| crystal | symmetry | functional | result |
|---|---|---|---|
| Ba3Sn2O7 | I4/mmm | MACE-MPA-0 (machine-learned potential) | modulus of rigidity (Hill average) 60.95 GPa; Young's modulus (Voigt–Reuss–Hill average) 154.5 GPa; highest Γ-point phonon frequency of the simulation cell 667.2 1/cm; νH 0.267; aggregate compressional wave velocity VP 5.403 km/s; aggregate shear-wave velocity VS 3.045 km/s |
| BaSrZr₂O₆ | No. 123 | rigid-ion Morse (force field) | modulus of rigidity (Hill average) 101.7 GPa; Young's modulus (Voigt–Reuss–Hill average) 257.0 GPa; elastic modulus C11 387.0 GPa; elastic modulus C12 78.61 GPa; elastic modulus C13 77.21 GPa; elastic modulus C33 387.8 GPa |
| GaAlNP | No. 156 | PET-MAD-S 1.6 (machine-learned potential) | modulus of rigidity (Hill average) 70.22 GPa; Young's modulus (Voigt–Reuss–Hill average) 176.9 GPa; elastic modulus C11 210.8 GPa; elastic modulus C12 72.82 GPa; elastic modulus C13 67.16 GPa; elastic modulus C33 273.5 GPa |
| NaSbSe2 | R-3m | r²SCAN | modulus of rigidity (Hill average) 24.77 GPa; Young's modulus (Voigt–Reuss–Hill average) 61.57 GPa; elastic modulus C11 84.30 GPa; elastic modulus C12 23.01 GPa; elastic modulus C13 23.54 GPa |
| In3PAs2 | Imm2 | PET-OMat-S (machine-learned potential) | modulus of rigidity (Hill average) 27.67 GPa; Young's modulus (Voigt–Reuss–Hill average) 70.31 GPa; νH 0.270; Vickers hardness (empirical model) 4.179 GPa; aggregate compressional wave velocity VP 4.154 km/s; aggregate shear-wave velocity VS 2.331 km/s |
| HgZnSeTe | No. 160 | PBEsol | modulus of rigidity (Hill average) 18.79 GPa; Young's modulus (Voigt–Reuss–Hill average) 50.19 GPa; elastic modulus C11 80.08 GPa; elastic modulus C12 37.41 GPa; elastic modulus C13 33.64 GPa; elastic modulus C33 88.81 GPa |
| BaCaSn₂O₆ | No. 123 | MACE-MPA-0 (machine-learned potential) | modulus of rigidity (Hill average) 80.13 GPa; Young's modulus (Voigt–Reuss–Hill average) 202.3 GPa; elastic modulus C11 262.8 GPa; elastic modulus C12 87.46 GPa; elastic modulus C13 77.54 GPa; elastic modulus C33 266.6 GPa |
| NbHfGa₆ | No. 12 | PET-MAD-S 1.6 (machine-learned potential) | modulus of rigidity (Hill average) 75.86 GPa; Young's modulus (Voigt–Reuss–Hill average) 181.9 GPa |